DFT results

An O atom (bonded to 1 In and 2 Zn; 3.36 Å from the defect) at an O vacancy (charge 0; the missing O was bonded to 1 In, 1 Ga and 1 Zn; nearest metals In at 1.1 Å, Zn at 1.8 Å, Ga at 2.9 Å, Zn at 3.1 Å and Zn at 3.3 Å) in amorphous InGaZnO_x (In/Ga/Zn molar ratio 1/1/4) was studied in DFT (r2SCAN) (remark: not checked against measurements; a learned potential made the glass; with the core hole its sign may differ), where its initial-state O 1s binding-energy shift (relative to its element's mean in the defect-free film) equals 0.05 eV and its initial-state O 1s binding-energy shift (relative to the same atom without the defect) equals -0.07 eV.
the reaction Al(acac)Cl* → Al(acac)* + Cl* on Al-terminated θ-CuAl2(001) (acac: acetylacetonate) was studied in harmonic transition-state theory on RPBE//rev-vdW-DF2 (remark: the surface itself rearranges), where its log10 of the forward rate constant in s⁻¹ (200 °C) equals 3.5, its log10 of the forward rate constant in s⁻¹ (300 °C) equals 5.2, its log10 of the forward rate constant in s⁻¹ (400 °C) equals 6.3 and its log10 of the backward rate constant in s⁻¹ (300 °C, per site at unit coverages) equals 11.9.
Within LAK on r²SCAN geometries, a Ga atom (bonded to 4 O; 3.18 Å from the defect) at interstitial H (charge +1; as a hydroxyl; nearest metals Zn at 2.5 Å, In at 2.7 Å, Zn at 2.8 Å, Ga at 3.0 Å and Zn at 3.0 Å) in amorphous InGaZnO_x (In/Ga/Zn molar ratio 1/3/2) (remark: such values missed their lab check; a learned potential made the glass) is found to have a quadrupole coupling C_Q of ⁷¹Ga of -19.1 MHz.
H substituting for N at an a-type threading edge dislocation (TED) in GaN (space group P6_3mc) (Burgers vector 1/3⟨11-20⟩, line along [0001], glide plane (1-100), core structure: 5/7 ring, one defect per 10.4 Å of line) was studied in dielectric-dependent r²SCAN hybrid on r²SCAN geometries (remark: the same calculation in r2SCAN missed its lab check in Si), where its binding energy to the dislocation (positive if they attract, Fermi level 51% of the way up the gap, charge 0 at the core and +2 in the bulk) equals 4.54 eV.
the reaction NH3* + O* → NH2* + OH* on Si-terminated NbSi2(10-12) was studied in harmonic transition-state theory on rev-vdW-DF2 (remark: this method missed its lab check on barriers; the barrier may be too low, as DFT didn't follow the whole path), where its log10 of the backward rate constant in s⁻¹ (300 °C, per site at unit coverages) equals 6.1.
Within harmonic transition-state theory on rev-vdW-DF2, SiClF2_ads → SiF2_ads + Cl_ads on silicon-terminated Mo5Si3(110) (remark: this method missed its lab check on barriers) is found to have a log10 of the forward rate constant in s⁻¹ (200 °C) of 9.7, a log10 of the forward rate constant in s⁻¹ (300 °C) of 10.2, a log10 of the forward rate constant in s⁻¹ (400 °C) of 10.6 and a log10 of the backward rate constant in s⁻¹ (300 °C, per site at unit coverages) of 4.5.
the nitrogen-on-oxygen substitutional defect in amorphous indium-gallium-zinc oxide (In:Ga:Zn molar ratio of 2:1:3) (O site originally coordinated by two Zn (1.88, 1.92 Å) and one In (2.04 Å), Fermi level at the CBM, referenced to ½N2 and ½O2) was studied in hybrid DFT (HSE06) (remark: a learned potential made the glass; not checked against measurements, and a related check on crystals missed; one site in one model; includes a lasting rearrangement of the glass), where its formation energy (charge +1) equals 4.30 eV.
anatase TiO2 with 2 Al for Ti and 1 O vacancy in 12 formula units (one quasi-random cell, stress-free, space group P1, the ideal anatase cell's axes a ≤ b) was studied in DFT (LDA) (remark: not checked against measurements; an anion lies between two sites, so this means little; includes local shifts around the defects), where its mean polar displacement of Ti along a equals 0.000 Å, its mean polar displacement of Ti along b equals 0.007 Å, its mean polar displacement of Ti along c equals 0.031 Å and its ionic polarization from formal charges equals 8.9 μC/cm².
Within r²SCAN + Boltzmann transport with a constant mean free path, SrPtSb (space group P-6m2) (r2SCAN lattice parameters and atomic positions) (remark: this method missed its lab check; without dispersion, so weakly bound layers or chains may lie too far apart; so anisotropic that a polycrystal's value can lie far from the mean) is found to have an ordinary weak-field Hall coefficient at 295 K (negative if electron-like) (field along a) of 3.51 ×10⁻¹⁰ m³/C, an ordinary weak-field Hall coefficient at 295 K (negative if electron-like) (field along c) of 4.42 ×10⁻¹⁰ m³/C and an ordinary weak-field Hall coefficient at 295 K (negative if electron-like) (averaged over directions) of 3.81 ×10⁻¹⁰ m³/C.
CsCl-type MgAu (r2SCAN lattice parameters and atomic positions) was studied in DFT (r2SCAN), where its ballistic conductance per area (across the (001) plane) equals 0.818 ×10¹⁵ S/m², its ballistic conductance per area (across the (110) plane) equals 0.852 ×10¹⁵ S/m² and its ballistic conductance per area (across the (111) plane) equals 0.897 ×10¹⁵ S/m².
Within r²SCAN ΔSCF on r²SCAN+rVV10 geometries, a Si atom (in Cl2Si; bonded to 2 Cl, and to 3 Ru of the surface) of reacted SiHCl3 (split into Cl2Si (on Ru), H (on Ru) and Cl (on Ru)) on clean Ru(0001) (adsorbed at an areal density of 0.99/nm²) (remark: not checked against measurements; other products may be lower) is found to have a core-level Si 2p3/2 binding-energy shift (relative to Si bonded to H and 3 Cl in gaseous SiHCl3, after adding the adsorbate-free surface's work function) of -4.36 eV, an initial-state part of the Si 2p3/2 shift (relative to Si bonded to H and 3 Cl in gaseous SiHCl3, after adding the adsorbate-free surface's work function) of -0.93 eV and a final-state (screening) part of the Si 2p3/2 shift (relative to Si bonded to H and 3 Cl in gaseous SiHCl3, after adding the adsorbate-free surface's work function) of -3.43 eV.
Within r²SCAN+rVV10, the reaction O-H* + RuCp2 → O-Ru(C5H5)* + CpH (RuCp2 = bis(cyclopentadienyl)ruthenium) at a full inhibitor layer of (dimethylamino)trimethylsilane (bound by SiMe3(NMe2) + H* → SiC3H9* + C2H7N; 2.8 per nm²) on amorphous SiO2 with 4.1 OH/nm² (surface cell area 1.45 nm²) (remark: one patch of a glass that a learned potential made; the slab has a lower form) is found to have a reacting H-C distance at the transition state of 1.31 Å, a reacting Ru-O distance at the transition state of 2.10 Å, a reacting O-H distance at the transition state of 1.30 Å, a reacting Ru-C distance at the transition state (shortest of 5) of 2.28 Å and a reacting Ru-C distance at the transition state (longest of 5) of 3.13 Å.